First-principles data

Tl$_{3}$MoCl$_{5}$ (C2, monoclinic) / r²SCAN / calculated electronic band gap: 1.66 eV
KAu$_{3}$As$_{2}$ (P1, triclinic), NSP calculation / r²SCAN / calculated electronic band gap: 0.99 eV
K$_{2}$MgP$_{2}$ (P$\bar{4}$2$_{1}$m, tetragonal) / HSE / calculated electronic band gap: 2.01 eV
ZnTaO$_{3}$F (Pc, monoclinic) / G0W0 with spin-orbit coupling / calculated electronic band gap: 5.73 eV